Computed values

With r2SCAN, we obtain for MoPt3 (Pmmn) a computed band gap of 0.00 eV.
Calculations on Hf2MoO6 (P-1) (temperature: 300) with Boltzmann equation in the hybrid HSE06 (remark: without scattering by spins) yield an average κL at 300 K (HSE06, BTE) of 18.77 W/m·K, a phonon thermal conductivity κph in the direction where it is lowest, from the Boltzmann equation with HSE06 at 300 K of 14.17 W/m·K and a κph anisotropy ratio (max/min, 300 K, HSE06-BTE) of 1.73.
With the bands' velocities (r2SCAN, with PBEsol's spin-orbit correction), we obtain for HfZr2C (R-3m) a ħω_p (r2SCAN, incl. any SOC correction) of 3.26 eV.
With r2SCAN+rVV10, we obtain for CePa2O7 (R-3m) an incompressibility of 207 GPa.
With r2SCAN, we obtain for PtTi3N2 (P63/mmc) a ΔHf of -1.58 eV per atom.
With r2SCAN, with independent particles, we obtain for FeCo6 (R-3) a film extinction coefficient at 248 nm of 2.40 and a film RI at 248 nm of 1.00.
Calculations on In2Ga3As3S3 (Pmm2) with an optimally tuned hybrid (PBE-based) yield a tuned short-range Fock exchange fraction α of 30.3 % and a Wannier spread Ω of the orbital used for tuning of 2.01 Å².
With r2SCAN+rVV10, we obtain for Mg4TeSe2S (P-4m2) a D_calc of 3.22 g/cm3, an energy relative to the most stable decomposition products of 48 meV atom⁻¹ and an E_coh of 3.65 eV per atom.